DFT results

LAK on r²SCAN geometries gives 4H-SiC (P63mc) with Ti on 1.56% of the Si sites (7.6×10²⁰ cm⁻³) (periodic array of neutral dopants, site beside 4 C (quasi-cubic), at the undoped r2SCAN lattice, site symmetry 3m, no spin-orbit coupling) (remark: not checked against measurements; another form is close in energy, and other methods may prefer it) an average energy of the lowest Ti d-like level in the conduction band referenced to the VBM of 3.16 eV, an E_min(Ti d, CB) − E_VBM of 2.97 eV, an E_top − E_VBM of the lowest Ti d resonance in the conduction band of 3.54 eV, a filling fraction of the lowest-lying Ti d state in the conduction band of 0.0 % and a share on Ti of the lowest Ti d level in the conduction band of 66 %.